| Crystal | Method | ε_inf |
|---|---|---|
| CdCl2-type FeCl2 | hybrid DFT (HSE06) | 2.94 |